Calculated properties

Q: What does r²SCAN on r²SCAN+rVV10 geometries give for a surface Al atom (bonded to 6 Ni and 3 Al, and to O of the adsorbate; 0.2 Å above the adsorbate-free surface's top heavy atom) beside intact adsorbed Ti(OMe)4 on clean NiAl(110) surface (areal coverage of 1.08 per square nanometer)?
A: The ground-state partial charge on Al from Bader analysis is 1.86 e and the q_Bader(Al) with the core hole (hole charge included) is 0.54 e.

Q: What does r²SCAN give for substitutional aluminum on an tantalum site in a-Ta39Al14N47 (arithmetic mean over sites) (remark: a learned potential made the glass)?
A: The Bader charge of Al is 2.12 e, the Bader atomic volume of Al is 5.8 Å3, the magnetic moment of Al is 0.0 μ_B and the shortest Al–X distance (X = any atom) is 1.96 Å.

Q: What does r²SCAN on r²SCAN+rVV10 geometries give for a surface Al atom (bonded to 6 Ru and 4 Al, and to Cl and Mo of the adsorbate; 0.2 Å below the adsorbate-free surface's top heavy atom) beside intact adsorbed MoO2Cl2 on clean RuAl(110) surface (areal coverage of 1.00 per square nanometer) (remark: partly dissociated, with a bond stretched by over 18%; at best metastable, as a reacted form is lower)?
A: The ground-state partial charge on Al from Bader analysis is 1.97 e and the q_Bader(Al) with the core hole (hole charge included) is 0.59 e.

Task: estimate the r²SCAN result for Al_{i} diffusion in TiTaN2 [I4_1/amd] (chemically ordered alloy).
Answer: net Bader charge of the Al atom in the transition state 2.39 e, m_Al at the TS 0.0 μ_B, relaxation volume at the saddle point 20.8 Å3, minimum Al-N distance at the transition state 1.77 Å and minimum Al-Ti distance at the transition state 2.20 Å